Computed values

Compound, Symmetry, System, Method, Remark, Highest zone-center phonon frequency [cm⁻¹]
SrFe2O6, P-31m, -, PBEsol, not the ground state; without LO-TO splitting, 679
Sc2NbZn, P4/mmm, -2.4% biaxial strain in the (100) plane, PET-OMat-S (machine-learned potential), without LO-TO splitting, 236
Sc4Ga3N7, Immm, -, PBEsol, without LO-TO splitting, 671
yttrium gallium germanide YGa2Ge2, "I4/mmm, no. 139", -, PET-OMAD-S (machine-learned potential), without LO-TO splitting, 231
cesium rhodium telluride CsRhTe2, "R-3m, no. 166", -, r²SCAN, without LO-TO splitting, 191
intermetallic Nb2V3Al, "R-3m, no. 166", -2.4% biaxial strain parallel to (11-20), r²SCAN, without LO-TO splitting, 486
intermetallic Mn2CoAl, "F-43m, no. 216", -, PBEsol, doubtful; without LO-TO splitting, 381
In7N3As3Sb, Imm2, -2.4% uniaxial strain along [001], PBEsol, without LO-TO splitting, 489